First-principles data

Q: What does HISS give for Au₂RbAsS₄ (001) [I222] (8.6 Å thin film)?
A: The calculated direct gap Eg,dir is 3.305 eV.

Task: estimate the r²SCAN result for ordered In₀.₅Al₀.₅P₀.₇₅As₀.₂₅ (112̄0) [P3m1] (4.0 Å thin film).
Answer: calculated direct gap Eg,dir 2.481 eV

Task: estimate the GW (G₀W₀@r2SCAN) result for WMo2S6 [Cm].
Answer: calculated direct gap Eg,dir 1.417 eV

Q: What does HSE give for AlSrSiH (112̄0) [P3m1] (12.6 Å thin film)?
A: The calculated direct gap Eg,dir is 1.540 eV.

Q: What does HSE give for Cd₂KF₅ (100) [Immm] (3.5 Å thin film)?
A: The calculated direct gap Eg,dir is 5.538 eV.

Task: estimate the HSE result for a (001) film of RhAsTe (about 12 Å thick, with P for the outermost As).
Answer: calculated direct gap Eg,dir 0.584 eV

Q: What does HSE give for Li₂O (001) [P4₂/mnm] (12.2 Å thin film)?
A: The calculated direct gap Eg,dir is 4.474 eV.

Q: What does DFT-LDA give for vacancy-ordered double perovskite ZrRb₂Cl₆ (111) (5.8 Å thin film)?
A: The calculated direct gap Eg,dir is 3.581 eV.

Q: What does HSE give for CsH [P6₃/mmc]?
A: The calculated direct gap Eg,dir is 3.090 eV.
In the lab, CsH (Fm-3m) shows a band gap of 4.4 eV (at zero pressure).

Q: What does rVV10 give for a freestanding sheet of ordered Hf₀.₅Zr₀.₂₅Ti₀.₂₅Se₂ [C2/m] (1L)?
A: The calculated direct gap Eg,dir is 0.184 eV.

Q: What does HSE give for CuGe₂As₃ [Cc]?
A: The calculated direct gap Eg,dir is 0.161 eV.

Task: estimate the HISS+SOC result for a freestanding sheet of AlSiTe [R3̄m] (1L).
Answer: calculated direct gap Eg,dir 2.780 eV

Task: estimate the HISS result for ordered CdS₀.₄Te₀.₆ (100) [Imm2] (4.4 Å thin film).
Answer: calculated direct gap Eg,dir 3.215 eV

Task: estimate the HSE result for Si₄CGe₃ (112̄0) [P3m1] (3.7 Å thin film).
Answer: calculated direct gap Eg,dir 1.182 eV

Task: estimate the HSE12s result for the (001) surface of Ba2TaN3 [C2/c] (6.6 Å film).
Answer: calculated direct gap Eg,dir 2.529 eV

Q: What does r²SCAN give for ordered Cd₀.₂Hg₀.₄Zn₀.₄Se (100) [Imm2] (6.2 Å thin film)?
A: The calculated direct gap Eg,dir is 1.151 eV.

Q: What does HISS give for ordered Hg₀.₇₅Zn₀.₂₅Se₀.₅Te₀.₅ (112̄0) [R3m] (11.0 Å thin film)?
A: The calculated direct gap Eg,dir is 1.438 eV.

Q: What does PBEsol+D3 give for a freestanding sheet of CdCl2-type CdBr₂ (5-layer-thick film)?
A: The calculated direct gap Eg,dir is 2.800 eV.
As measured, bulk CdBr2 (R-3m) has a band gap of 4.5 eV.

Task: estimate the EV93 result for Y₂CS [P6₃/mmc].
Answer: calculated direct gap Eg,dir 0.472 eV

Task: estimate the SOGGA result for Al₂GeSe (110) [I4̄2d] (8.1 Å thin film).
Answer: calculated direct gap Eg,dir 0.901 eV

Q: What does GGA-PBEsol give for GaZnCuSe₃ [Cm] (remark: doubtful: the gap is so narrow that the bands may be crossed or inverted)?
A: The calculated direct gap Eg,dir is 0.043 eV.

Q: What does HISS give for ordered GeHf₀.₅Ti₀.₅O₃ (112̄0) [R3m] (11.2 Å thin film)?
A: The calculated direct gap Eg,dir is 2.728 eV.

Task: estimate the HSE result for a (100) surface slab of CuKO₂ (approximately 9 Å thick, with Rb on the outermost K sites).
Answer: calculated direct gap Eg,dir 2.951 eV

Task: estimate the HSE06+D3 result for a freestanding sheet of Sb₂S₂Te [R3̄m] (3-layer-thick film).
Answer: calculated direct gap Eg,dir 1.457 eV